Calculated properties

Crystal, Space group, Case, Theory, Remark, Result
Cs3RbTe2, P-4m2, +0.75% biaxial strain in the (001) plane, vdW-DF3-opt1, -, lowest zone-center optical phonon frequency (negative if imaginary) 36.90 cm-1
AgHg2InTe2Se2, Fmm2, -, DFT (LDA), -, isotropic shear modulus μ (Hill approximation) 14.64 GPa; Young's modulus E in the Hill approximation 40.16 GPa; max. Γ phonon freq. (computed cell) 194.8 cm-1; Hill-averaged Poisson ratio 0.372; longitudinal wave speed cL in a polycrystal 3.172 km/s; aggregate shear-wave velocity VS 1.433 km/s
MgCd2Be2Te5, I-4m2, "[001], [110] shear strain component = +2.25%", hybrid DFT (HSE06), -, calculated band gap 2.44 eV
Mg5ZnS3Se3, R3, -, DFT (r2SCAN), without LO-TO splitting, ω_max(Γ) 338 cm-1